DFT results

| Crystal | Space group | Theory | Remark | Result |
|---|---|---|---|---|
| Ga₃Al₃Sb₂PAs₃ | #8 | PBEsol | - | mean P–neighbor distance (4 nearest neighbors) 2.375 Å; mean Sb–neighbor distance (4 nearest neighbors) 2.614 Å |
| Al₈PNAs₂Bi₂Sb₂ | #6 | r²SCAN | doubtful: the cells may differ in a second way, such as a distortion that only some of them made, so their differences needn't come from the stated change | mean P–neighbor distance (4 nearest neighbors) 2.371 Å; mean N–neighbor distance (4 nearest neighbors) 2.022 Å |
| ordered BeSiAs₁.₅P₀.₅ | #6 | r²SCAN | - | mean P–neighbor distance (4 nearest neighbors) 2.185 Å; mean As–neighbor distance (4 nearest neighbors) 2.334 Å |
| CdAl₄AsP₃S | #6 | r²SCAN | - | mean P–neighbor distance (4 nearest neighbors) 2.390 Å; mean As–neighbor distance (4 nearest neighbors) 2.450 Å |